Task: estimate the PBEsol result for Sb replacing Pt (site 2 of 2) in trigonal Pt2Ta2ZrSe10 in P3m1, #156 (1 in 6) (remark: doubtful: it includes the strain energy of another functional's geometry).
Answer: substitution energy 0.87 eV

Q: What does PET-OMat-S (machine-learned potential) give for Sc replacing Ti in cubic AlWTaTi in F-43m, #216 (1 in 8)?
A: The substitution energy is 0.31 eV.

Task: estimate the PBEsol result for In substituting for Al in Zn3Al in I4/mmm (1 in 8).
Answer: substitution energy 0.39 eV

Task: estimate the PBEsol result for Al substituting for Ge (site 4 of 5) in Ge15Si in Fmm2 (1 in 30).
Answer: substitution energy 0.35 eV

Q: What does PET-OMat-S (machine-learned potential) give for Si substituting for As (site 5 of 5) in In8PAs7 in Pmm2 (1 in 14)?
A: The substitution energy is 1.36 eV.

Task: estimate the HSE06 result for Al replacing Ti in anti-CdI2-type Ti2O (1 in 18).
Answer: substitution energy 0.83 eV

Q: What does WC give for Ir substituting for Ag in AgAlTe2 in I-42d (1 in 10) (remark: doubtful: it includes the strain energy of another functional's geometry)?
A: The substitution energy is 2.33 eV.

Task: estimate the HSE06 result for Ti replacing As (3-fold site) in monoclinic As2Se3 in C2/m, #12 (1 in 12) (remark: doubtful: it includes the strain energy of another functional's geometry).
Answer: substitution energy -2.52 eV